Simulation summary

formula & symmetry & method & result \\
\hline
BaSrPt2 & Amm2 & r2SCAN & average partial charge on barium by Bader partitioning 1.21 e; average partial charge on strontium by Bader partitioning 1.37 e; average partial charge on platinum by Bader partitioning -1.29 e \\
Sr$_4$LaIn$_5$ & P4/mmm, #123 & r2SCAN & average partial charge on strontium by Bader partitioning 1.28 e; average partial charge on lanthanum by Bader partitioning 1.20 e; average partial charge on indium by Bader partitioning -1.26 e \\
Co5RhPt6 & Immm & r2SCAN & average partial charge on cobalt by Bader partitioning 0.62 e; average partial charge on rhodium by Bader partitioning 0.05 e; average partial charge on platinum by Bader partitioning -0.52 e \\
TaAgAu2 & R3m & r2SCAN & average partial charge on tantalum by Bader partitioning 0.90 e; average partial charge on silver by Bader partitioning 0.08 e; average partial charge on gold by Bader partitioning -0.49 e \\